SiHCl3(ads) → SiCl3(ads) + H(ads) on the Mo(321) surface was studied in optB88-vdW//rev-vdW-DF2 (remark: the same calculation in rev-vdW-DF2 missed its lab check; the path may rise further; it probably has a faster way to split; only an estimate, as no saddle converged; further bonds break past the saddle), where its activation energy from the adsorbed reactant equals 0.12 eV and its apparent activation barrier, referenced to the gas-phase reactant equals -0.79 eV.

Within optB88-vdW//rev-vdW-DF2, the surface reaction Co(CO)3(NO)(ad) → Co(CO)2(NO)(ad) + CO(ad) on Si-terminated CoSi2(111) after deposition of 16.1 Si atoms/nm² (1.12 nm² surface supercell) (remark: the same calculation in rev-vdW-DF2 missed its lab check on clean surfaces' barriers) is found to have an activation energy from the adsorbed reactant of 1.09 eV, an E_a of the reverse step, with the products adsorbed apart as the reference of 0.47 eV and an apparent activation barrier, referenced to the gas-phase reactant of 0.18 eV.